Hf2VIr3 in R-3m, (12-32) surface by DFT (r2SCAN) => work function φ 4.0 eV
LaMg8Al4(310) surface in I4/mmm, #139 by DFT (r2SCAN) => work function φ 3.8 eV